Relaxed structures from a DFT study of a regular Ga-O bond near the interface of amorphous SiO2 on β-Ga2O3(-201)

They can include metastable forms and reference structures, such as a clean host or a free molecule. Learned potentials proposed many of the starting structures, and made any amorphous part.

A reaction's end (FGa60HO156Si33), relaxed in r2SCAN:
251
Lattice="10.5862 0 0 0.3246 10.5813 0 0 0 27.0751" pbc="T T T"
Ga 4.109 6.859 0.285
Ga 8.014 0.599 0.377
Ga 10.279 2.891 0.616
Ga 1.776 4.769 0.661
O 9.804 1.108 0.835
O 3.531 5.174 0.802
O 5.84 7.18 0.88
O 8.067 9.397 0.882
O 8.981 6.538 1.036
O 1.442 3.034 1.096
O 2.077 0.33 1.223
Ga 6.394 8.842 1.308
O 10.776 8.884 1.255
O 6.956 1.645 1.406
O 6.311 4.478 1.432
O 3.048 8.009 1.372
O 4.132 2.38 1.456
O 9.086 3.863 1.547
O 5.154 10.113 1.517
O 0.854 5.98 1.667
Ga 4.574 4.094 2.187
Ga 0.177 0.076 2.271
Ga 5.332 1.216 2.33
Ga 7.46 3.245 2.29
Ga 6.604 6.105 2.303
Ga 9.056 8.454 2.257
Ga 2.491 2.098 2.387
Ga 1.496 7.544 2.419
Ga 3.546 9.606 2.412
Ga 9.714 5.457 2.514
O 7.225 7.99 2.957
O 9.547 10.049 3.246
O 0.815 1.523 3.303
O 1.732 9.308 3.323
O 3.511 0.744 3.443
O 5.801 2.877 3.436
O 3 3.682 3.375
O 7.972 5.299 3.425
O 5.097 5.677 3.359
O 10.067 7.277 3.397
O 6.385 0.093 3.621
O 8.554 2.278 3.63
O 0.153 4.376 3.71
O 4.562 8.531 3.662
O 2.343 6.532 3.774
Ga 8.055 0.604 4.14
Ga 10.249 2.679 4.179
Ga 1.866 4.815 4.217
Ga 6.223 9.033 4.239
Ga 4.07 6.864 4.253
Ga 5.614 3.081 5.242
Ga 1.585 9.399 5.219
Ga 3.437 0.927 5.284
Ga 7.795 5.205 5.27
Ga 9.969 7.299 5.266
O 5.12 1.403 5.848
O 7.307 3.533 5.849
O 1.057 7.753 5.845
O 3.257 9.829 5.843
O 9.485 5.629 5.867
O 0.089 0.019 5.985
O 7.924 0.704 6.017
O 10.114 2.79 6.048
O 4.456 4.255 6.046
O 6.603 6.404 5.986
O 8.754 8.494 5.953
O 2.282 2.131 6.054
O 1.699 4.904 6.079
O 3.876 7.025 6.094
O 6.048 9.154 6.061
Ga 9.437 10.013 6.99
Ga 6.13 0.348 7.062
Ga 0.726 1.543 7.057
Ga 8.335 2.435 7.05
Ga 2.921 3.661 7.089
Ga 10.531 4.531 7.079
Ga 5.073 5.785 7.085
Ga 2.107 6.654 7.08
Ga 7.234 7.893 7.065
Ga 4.269 8.786 7.118
O 7.668 9.669 8.005
O 9.528 1.187 8.063
O 1.122 3.286 8.111
O 8.986 3.922 8.148
O 3.302 5.398 8.091
O 0.558 6.06 8.113
O 5.489 7.543 8.079
O 2.71 8.193 8.098
O 4.92 10.344 8.117
O 6.812 1.831 8.159
O 10.432 8.929 8.24
O 1.726 0.462 8.297
O 3.959 2.593 8.331
O 6.14 4.701 8.262
O 8.292 6.8 8.263
Ga 9.975 7.255 8.848
Ga 3.401 0.929 8.925
Ga 5.639 3.053 8.918
Ga 7.809 5.131 8.873
Ga 1.531 9.371 8.863
Ga 7.509 9.807 9.823
Ga 9.383 1.318 9.905
Ga 0.975 3.404 9.978
Ga 3.164 5.505 9.957
Ga 5.324 7.668 9.964
O 7.067 8.106 10.34
O 4.871 5.945 10.391
O 9.2 10.219 10.416
O 0.454 1.746 10.547
O 2.655 3.836 10.513
O 4.214 8.932 10.643
O 3.189 1.101 10.745
O 7.73 5.182 10.741
O 2.04 6.772 10.678
O 9.848 7.293 10.713
O 1.321 9.398 10.701
O 5.707 3.222 10.76
O 10.45 4.595 10.9
O 6.227 0.197 11.062
O 8.395 2.33 11.202
Ga 8.023 7.027 11.583
Ga 0.614 6.158 11.716
Ga 2.732 8.335 11.707
Ga 10.233 9.121 11.661
Ga 5.759 4.948 11.788
Ga 1.467 0.665 11.885
Ga 3.514 2.749 11.927
Ga 8.873 4.137 11.885
Ga 6.429 1.994 12.049
Ga 4.602 10.425 11.981
O 6.413 6.574 12.462
O 4.184 4.332 12.633
O 8.618 8.623 12.553
O 10.373 0.152 12.653
O 4.748 1.552 12.73
Ga 7.31 9.842 12.727
O 2.903 9.974 12.681
Ga 9.176 1.462 12.884
O 1.922 2.276 12.886
O 3.655 7.215 12.873
O 0.663 7.808 12.866
O 1.552 5.144 13.033
O 8.951 5.869 12.957
O 5.666 9.325 13.149
O 6.878 3.629 13.2
O 7.507 0.902 13.301
O 9.732 3.146 13.301
Ga 3.307 5.61 13.65
Ga 0.898 3.553 13.727
Ga 5.351 7.571 13.727
F 5.117 5.742 14.412
Si 8.448 6.335 14.469
Si 0.544 7.813 14.51
O 7.268 7.504 14.702
Si 6.924 3.711 14.873
O 0.828 9.319 14.991
O 1.654 6.81 15.117
O 9.745 7.123 15.066
O 7.852 5.023 15.209
O 4.484 7.938 15.288
O 0.724 4.157 15.45
O 7.701 2.414 15.478
H 7.199 7.859 15.61
O 5.495 3.657 15.685
O 3.133 5.054 15.746
O 9.226 0.256 15.775
Si 1.509 5.44 15.994
Si 0.474 10.339 16.194
O 1.114 1.051 16.461
Si 8.087 1.202 16.458
Si 4.154 3.983 16.514
O 3.18 2.699 16.609
Si 4.64 8.278 16.783
O 6.78 0.413 17.017
O 3.733 9.6 17.081
O 6.233 8.595 17.154
O 0.937 5.883 17.424
Si 2.021 1.972 17.47
O 0.553 9.399 17.497
O 8.868 1.737 17.762
O 4.153 7.173 17.896
O 4.463 4.584 17.994
Si 6.651 9.851 18.096
O 8.008 4.159 18.176
O 1.132 2.982 18.378
O 2.853 1.135 18.573
O 9.093 6.446 18.632
Si 3.71 10.206 18.575
O 6.428 6.22 18.715
Si 4.822 5.987 18.757
Si 10.709 6.255 18.776
Si 8.354 2.752 18.884
Si 7.829 5.515 19.047
Si 0.96 9.15 19.039
O 5.302 10.17 18.997
O 7.911 9.509 19.068
O 0.703 7.608 19.399
O 2.523 9.412 19.371
O 6.977 2.222 19.569
Si 0.49 3.459 19.796
O 0.406 5.067 19.812
O 10.486 10.093 19.84
O 9.578 2.862 19.934
O 4.296 6.011 20.295
Si 8.942 9.816 20.29
O 7.802 5.066 20.6
O 8.078 0.501 21.112
Si 6.916 1.606 21.077
O 1.301 3.074 21.117
O 9.047 8.587 21.343
O 5.488 0.919 21.369
O 3.317 10.359 21.746
Si 4.353 5.659 21.893
Si 7.252 4.426 21.987
O 3.527 2.39 22.133
O 7.315 2.808 22.075
O 5.68 4.767 22.146
Si 4.111 0.908 22.205
Si 2.302 3.404 22.337
O 2.976 4.874 22.279
O 0.871 8.848 22.522
Si 9.811 8.712 22.774
Si 2.146 9.841 22.813
O 4.493 6.934 22.89
O 8.241 5.007 23.116
O 1.16 0.649 23.281
O 9.291 10.081 23.491
O 9.316 7.413 23.608
O 4.461 0.642 23.761
O 1.497 3.15 23.752
O 3.034 9.249 24.022
Si 8.255 6.274 24.118
O 6.718 6.695 24.254
Si 5.209 7.248 24.342
Si 0.944 1.766 24.405
O 5.527 8.838 24.551
Si 4.382 9.943 24.642
O 9.956 1.651 24.794
Si 9.015 0.291 24.898
O 8.709 5.802 25.581
O 4.271 6.769 25.554
O 7.691 0.763 25.662
O 1.718 1.427 25.804
O 9.926 9.714 25.897
O 4.094 10.433 26.158
O 0.227 7.235 26.283
O 1.799 9.378 26.324
Si 2.268 0.16 26.67
O 10.72 4.637 26.681
Si 9.787 6.039 26.738
Si 0.367 8.783 26.677

A reaction's end (FGa60HO156Si33), relaxed in HSE06:
251
Lattice="10.5862 0 0 0.3246 10.5813 0 0 0 27.0751" pbc="T T T"
Ga 4.095 6.835 0.308
Ga 7.984 0.601 0.366
Ga 10.25 2.905 0.658
Ga 1.745 4.774 0.691
O 9.766 1.125 0.835
O 3.496 5.172 0.844
O 5.812 7.185 0.91
O 8.037 9.408 0.898
O 1.416 3.038 1.111
O 8.964 6.556 1.056
O 2.058 0.334 1.21
Ga 6.369 8.847 1.328
O 10.756 8.898 1.262
O 6.93 1.65 1.4
O 3.028 8.008 1.376
O 4.106 2.387 1.479
O 6.283 4.485 1.465
O 5.127 10.118 1.522
O 9.056 3.878 1.578
O 0.819 5.996 1.678
Ga 4.547 4.095 2.214
Ga 0.14 0.088 2.273
Ga 5.308 1.221 2.331
Ga 7.428 3.241 2.296
Ga 6.57 6.112 2.332
Ga 9.025 8.469 2.271
Ga 2.465 2.104 2.402
Ga 1.476 7.556 2.424
Ga 3.516 9.617 2.412
Ga 9.68 5.478 2.541
O 7.191 8.014 2.973
O 0.774 1.537 3.296
O 1.701 9.32 3.323
O 9.515 10.065 3.252
O 2.966 3.689 3.388
O 7.944 5.337 3.45
O 5.064 5.688 3.38
O 10.03 7.298 3.414
O 3.471 0.751 3.454
O 5.774 2.878 3.452
O 6.359 0.106 3.628
O 8.524 2.282 3.643
O 10.713 4.386 3.721
O 4.531 8.544 3.667
O 2.314 6.538 3.778
Ga 8.025 0.612 4.161
Ga 10.217 2.692 4.189
Ga 1.836 4.825 4.229
Ga 4.035 6.881 4.258
Ga 6.184 9.056 4.254
Ga 1.542 9.422 5.22
Ga 3.411 0.936 5.3
Ga 5.593 3.079 5.261
Ga 7.77 5.23 5.291
Ga 9.933 7.325 5.282
O 7.282 3.554 5.849
O 1.027 7.771 5.84
O 3.216 9.839 5.835
O 5.093 1.406 5.863
O 9.461 5.652 5.878
O 0.055 0.037 6.002
O 7.891 0.716 6.037
O 6.581 6.418 6.021
O 8.725 8.512 5.99
O 2.259 2.142 6.073
O 10.094 2.812 6.058
O 4.439 4.253 6.074
O 1.679 4.915 6.088
O 3.848 7.029 6.097
O 6.015 9.166 6.074
Ga 9.388 10.043 7.021
Ga 6.091 0.364 7.117
Ga 0.697 1.563 7.066
Ga 8.298 2.462 7.058
Ga 2.893 3.671 7.104
Ga 10.506 4.547 7.094
Ga 5.05 5.793 7.09
Ga 2.081 6.669 7.072
Ga 7.196 7.929 7.095
Ga 4.231 8.804 7.112
O 9.495 1.226 8.067
O 6.77 1.884 8.148
O 1.099 3.319 8.141
O 8.946 3.955 8.144
O 3.27 5.416 8.104
O 0.532 6.088 8.104
O 5.442 7.555 8.085
O 2.677 8.206 8.089
O 7.608 9.685 8.07
O 4.847 10.363 8.102
O 10.408 8.958 8.234
O 1.698 0.493 8.306
O 6.097 4.724 8.304
O 8.248 6.822 8.281
O 3.917 2.617 8.365
Ga 9.939 7.284 8.811
Ga 1.51 9.397 8.838
Ga 5.595 3.069 8.949
Ga 7.774 5.153 8.887
Ga 3.37 0.952 8.958
Ga 9.352 1.344 9.906
Ga 5.272 7.672 9.948
Ga 7.428 9.825 9.94
Ga 0.958 3.425 10.016
Ga 3.128 5.524 9.955
O 4.819 5.968 10.447
O 6.994 8.096 10.393
O 9.152 10.256 10.384
O 0.414 1.775 10.561
O 2.631 3.881 10.598
O 9.835 7.311 10.663
O 4.189 8.912 10.683
O 1.322 9.426 10.67
O 5.984 0.369 10.819
O 3.143 1.147 10.771
O 5.613 3.24 10.803
O 7.665 5.199 10.757
O 2.042 6.768 10.753
O 10.372 4.58 10.908
O 8.326 2.297 11.233
Ga 7.977 7.035 11.594
Ga 10.229 9.179 11.574
Ga 0.501 6.188 11.665
Ga 2.693 8.369 11.739
Ga 5.726 4.92 11.777
Ga 1.489 0.703 11.887
Ga 4.664 10.453 11.939
Ga 6.414 1.857 11.973
Ga 3.533 2.799 11.999
Ga 8.784 4.149 11.95
O 8.66 8.65 12.427
O 10.38 0.174 12.615
O 6.355 6.468 12.599
O 2.939 10.009 12.669
O 4.748 1.587 12.766
O 4.186 4.42 12.818
O 0.749 7.881 12.796
Ga 9.124 1.42 12.873
O 1.916 2.317 12.909
O 8.96 5.947 12.908
O 1.41 5.175 13.01
O 3.654 7.287 13.016
O 6.943 3.633 13.129
O 5.697 9.375 13.169
O 7.493 0.744 13.315
O 9.683 3.109 13.319
Ga 7.48 9.515 13.481
Ga 3.089 5.684 13.575
Ga 0.834 3.552 13.72
Ga 5.394 7.635 13.705
Si 8.414 6.563 14.411
Si 0.586 7.899 14.425
O 7.377 7.842 14.468
Si 6.964 3.836 14.778
O 9.805 7.226 14.929
O 0.862 9.397 14.932
O 7.794 5.199 15.057
O 1.67 6.883 15.075
O 0.761 4.2 15.433
O 4.846 7.28 15.416
O 7.632 2.534 15.496
O 5.485 3.974 15.469
O 9.255 0.397 15.666
O 3.143 5.185 15.67
Si 1.494 5.514 15.956
Si 0.495 10.446 16.093
O 1.162 1.146 16.279
Si 8.108 1.298 16.407
O 3.239 2.825 16.435
Si 4.191 4.123 16.403
F 8.187 6.983 16.829
Si 4.806 8.059 16.774
O 6.854 0.401 16.933
H 7.454 7.596 16.895
O 3.877 9.396 16.864
O 6.347 8.555 17.15
Si 2.119 2.021 17.276
O 0.888 5.928 17.373
O 0.546 9.561 17.433
O 8.893 1.797 17.714
O 4.549 4.613 17.914
O 4.269 7.167 18.027
Si 6.732 9.867 18.039
O 3.035 1.091 18.2
O 8.043 4.199 18.219
O 1.278 2.933 18.315
Si 3.792 10.148 18.31
Si 4.902 5.926 18.837
Si 0.248 6.25 18.832
O 5.342 10.162 18.845
Si 8.434 2.786 18.885
O 6.494 6.207 18.896
Si 1.004 9.215 18.939
O 9.234 6.359 19.025
O 7.965 9.536 19.034
Si 7.897 5.482 19.196
O 2.579 9.499 19.174
O 0.832 7.662 19.292
O 7.091 2.207 19.595
Si 0.662 3.443 19.731
O 0.755 5.052 19.772
O 10.531 10.081 19.82
O 9.717 2.931 19.851
O 4.317 5.86 20.343
Si 8.994 9.789 20.276
O 7.796 4.911 20.702
O 8.105 0.444 21.123
Si 6.94 1.544 21.076
O 1.417 2.965 21.053
O 5.485 0.869 21.276
O 9.094 8.548 21.307
O 3.313 10.28 21.735
Si 4.364 5.561 21.954
O 7.291 2.69 22.147
Si 7.242 4.306 22.091
Si 4.141 0.804 22.176
O 3.553 2.287 22.216
O 5.678 4.669 22.245
Si 2.326 3.307 22.34
O 2.987 4.779 22.321
O 0.876 8.784 22.537
Si 9.816 8.637 22.762
Si 2.155 9.773 22.818
O 4.489 6.854 22.924
O 8.232 4.882 23.218
O 1.178 0.578 23.289
O 9.263 9.976 23.502
O 9.311 7.315 23.55
O 4.573 0.48 23.694
O 1.445 3.085 23.707
O 3.051 9.184 24.019
Si 8.253 6.212 24.136
O 6.721 6.648 24.233
Si 0.903 1.711 24.381
Si 5.202 7.159 24.383
Si 4.391 9.878 24.648
O 9.911 1.587 24.718
O 5.5 8.737 24.672
Si 8.982 0.234 24.881
O 7.667 0.721 25.646
O 8.697 5.822 25.62
O 4.277 6.642 25.583
O 1.652 1.419 25.8
O 9.911 9.703 25.913
O 4.062 10.472 26.116
O 10.806 7.235 26.303
O 1.786 9.375 26.32
Si 2.24 0.167 26.659
O 10.693 4.642 26.712
Si 0.357 8.783 26.691
Si 9.778 6.049 26.774

A reaction's end (FGa60HO156Si33), relaxed in HSE06:
251
Lattice="10.5862 0 0 0.3246 10.5813 0 0 0 27.0751" pbc="T T T"
Ga 4.111 6.857 0.288
Ga 8.008 0.608 0.367
Ga 10.271 2.908 0.632
Ga 1.766 4.78 0.666
O 9.789 1.129 0.834
O 3.518 5.183 0.807
O 5.831 7.19 0.895
O 8.058 9.412 0.888
O 8.98 6.552 1.038
O 1.434 3.046 1.095
O 2.068 0.337 1.215
Ga 6.391 8.85 1.311
O 10.771 8.898 1.256
O 6.949 1.653 1.396
O 6.3 4.488 1.444
O 3.046 8.015 1.369
O 4.124 2.39 1.464
O 5.15 10.119 1.522
O 9.076 3.879 1.556
O 0.845 5.995 1.667
Ga 4.564 4.102 2.188
Ga 0.166 0.09 2.264
Ga 5.326 1.226 2.32
Ga 7.448 3.249 2.278
Ga 6.59 6.114 2.313
Ga 9.048 8.471 2.262
Ga 2.482 2.11 2.386
Ga 1.496 7.556 2.412
Ga 3.538 9.617 2.405
Ga 9.702 5.476 2.517
O 7.215 8.012 2.958
O 9.539 10.067 3.24
O 0.799 1.539 3.289
O 1.725 9.316 3.319
O 3.493 0.753 3.44
O 5.793 2.884 3.434
O 2.986 3.696 3.367
O 7.963 5.329 3.429
O 5.083 5.691 3.36
O 10.053 7.293 3.398
O 6.378 0.109 3.618
O 8.545 2.289 3.625
O 0.146 4.388 3.706
O 4.551 8.543 3.661
O 2.336 6.541 3.769
Ga 8.046 0.617 4.136
Ga 10.238 2.693 4.171
Ga 1.855 4.827 4.212
Ga 4.059 6.878 4.249
Ga 6.208 9.054 4.233
Ga 5.615 3.081 5.24
Ga 1.584 9.402 5.214
Ga 3.435 0.929 5.281
Ga 7.794 5.212 5.27
Ga 9.966 7.305 5.265
O 5.118 1.405 5.84
O 7.307 3.538 5.839
O 1.056 7.757 5.836
O 3.254 9.832 5.835
O 9.484 5.635 5.859
O 0.093 0.018 5.991
O 7.927 0.707 6.011
O 10.115 2.792 6.039
O 6.606 6.403 5.999
O 8.758 8.495 5.965
O 2.288 2.129 6.063
O 4.462 4.252 6.053
O 1.7 4.906 6.073
O 3.876 7.026 6.09
O 6.05 9.158 6.055
Ga 0.724 1.547 7.049
Ga 8.332 2.441 7.043
Ga 9.435 10.019 6.986
Ga 6.125 0.354 7.06
Ga 2.921 3.665 7.084
Ga 10.53 4.537 7.072
Ga 5.072 5.788 7.08
Ga 2.105 6.66 7.075
Ga 7.232 7.9 7.062
Ga 4.265 8.792 7.115
O 7.659 9.679 8.005
O 9.523 1.196 8.059
O 6.804 1.843 8.139
O 1.116 3.293 8.105
O 8.979 3.935 8.128
O 3.298 5.404 8.086
O 0.552 6.071 8.098
O 5.484 7.552 8.074
O 2.702 8.203 8.085
O 4.908 10.354 8.101
O 10.428 8.934 8.24
O 1.72 0.467 8.297
O 3.958 2.6 8.334
O 6.138 4.708 8.265
O 8.29 6.808 8.263
Ga 9.973 7.261 8.844
Ga 3.395 0.938 8.916
Ga 5.64 3.059 8.913
Ga 7.807 5.139 8.864
Ga 1.526 9.376 8.856
Ga 7.517 9.798 9.825
Ga 9.393 1.311 9.899
Ga 0.981 3.402 9.969
Ga 3.168 5.502 9.95
Ga 5.329 7.666 9.957
O 7.068 8.101 10.336
O 4.87 5.947 10.387
O 9.205 10.218 10.409
O 0.459 1.747 10.539
O 2.656 3.835 10.503
O 4.224 8.927 10.643
O 3.188 1.1 10.737
O 7.744 5.184 10.731
O 2.052 6.766 10.684
O 9.853 7.289 10.709
O 1.322 9.384 10.694
O 5.73 3.224 10.754
O 10.466 4.597 10.893
O 6.237 0.191 11.062
O 8.41 2.331 11.19
Ga 8.022 7.023 11.584
Ga 0.621 6.162 11.709
Ga 2.741 8.336 11.695
Ga 10.235 9.117 11.659
Ga 5.756 4.944 11.781
Ga 1.468 0.667 11.882
Ga 3.506 2.744 11.923
Ga 8.89 4.138 11.86
Ga 4.603 10.421 11.977
Ga 6.426 1.996 12.053
O 6.408 6.566 12.455
O 8.611 8.626 12.535
O 10.372 0.156 12.636
O 4.176 4.332 12.61
O 4.743 1.549 12.711
Ga 7.308 9.845 12.72
O 2.903 9.975 12.663
Ga 9.177 1.468 12.861
O 1.918 2.278 12.878
O 3.647 7.225 12.88
O 0.649 7.801 12.87
O 1.551 5.144 13.031
O 8.94 5.859 12.951
O 5.669 9.321 13.141
O 6.859 3.612 13.21
O 7.513 0.903 13.283
O 9.736 3.147 13.281
Ga 3.303 5.61 13.629
Ga 0.895 3.554 13.722
Ga 5.349 7.569 13.721
F 5.092 5.733 14.396
Si 8.445 6.313 14.463
Si 0.533 7.799 14.511
O 7.272 7.482 14.696
Si 6.914 3.696 14.876
O 0.802 9.305 14.999
O 1.647 6.803 15.117
O 9.741 7.099 15.061
O 7.85 5.003 15.203
O 4.521 7.927 15.302
O 0.731 4.152 15.441
O 7.681 2.397 15.485
H 7.21 7.839 15.599
O 5.491 3.663 15.692
O 9.229 0.261 15.796
O 3.128 5.051 15.763
Si 1.508 5.434 15.993
Si 0.473 10.334 16.201
O 1.126 1.038 16.459
Si 8.085 1.201 16.474
Si 4.153 3.985 16.524
O 3.186 2.697 16.614
Si 4.665 8.264 16.796
O 6.79 0.402 17.041
O 3.748 9.575 17.088
O 6.252 8.584 17.168
O 0.922 5.874 17.416
Si 2.034 1.957 17.468
O 0.558 9.402 17.505
O 8.865 1.75 17.768
O 4.18 7.162 17.91
O 4.473 4.58 18.002
Si 6.657 9.839 18.111
O 8.017 4.16 18.203
O 1.147 2.959 18.382
O 2.873 1.12 18.559
Si 3.717 10.19 18.575
O 9.103 6.437 18.664
Si 4.835 5.975 18.774
O 6.438 6.207 18.752
Si 10.719 6.245 18.778
Si 8.366 2.754 18.902
Si 0.962 9.143 19.042
O 5.305 10.153 19.004
Si 7.84 5.509 19.079
O 7.907 9.498 19.09
O 0.72 7.598 19.389
O 2.522 9.415 19.372
O 6.997 2.222 19.592
Si 0.511 3.45 19.794
O 0.433 5.055 19.804
O 10.481 10.073 19.845
O 9.599 2.857 19.938
O 4.302 5.995 20.308
Si 8.942 9.803 20.305
O 7.818 5.052 20.628
O 8.078 0.487 21.128
Si 6.924 1.599 21.093
O 1.326 3.07 21.112
O 5.49 0.924 21.371
O 9.054 8.577 21.355
O 3.326 10.349 21.756
Si 4.364 5.646 21.904
Si 7.259 4.412 22.009
O 7.32 2.796 22.095
Si 4.12 0.896 22.214
O 3.527 2.374 22.163
O 5.69 4.758 22.156
Si 2.309 3.395 22.344
O 2.99 4.86 22.291
O 0.878 8.843 22.531
Si 9.822 8.697 22.781
Si 2.153 9.835 22.818
O 4.503 6.919 22.9
O 8.242 4.99 23.141
O 1.172 0.644 23.28
O 9.295 10.057 23.502
O 9.33 7.393 23.606
O 1.488 3.146 23.747
O 4.484 0.618 23.761
O 3.038 9.243 24.026
Si 8.263 6.269 24.125
O 6.731 6.703 24.249
Si 0.94 1.761 24.397
Si 5.217 7.235 24.35
O 5.52 8.823 24.579
Si 4.383 9.934 24.648
O 9.953 1.641 24.772
Si 9.013 0.288 24.894
O 8.709 5.811 25.592
O 4.289 6.744 25.56
O 7.692 0.768 25.652
O 1.706 1.429 25.798
O 9.918 9.728 25.912
O 4.082 10.442 26.154
O 10.806 7.248 26.288
O 1.789 9.386 26.321
Si 2.257 0.166 26.664
O 10.712 4.65 26.692
Si 9.786 6.051 26.747
Si 0.359 8.793 26.682
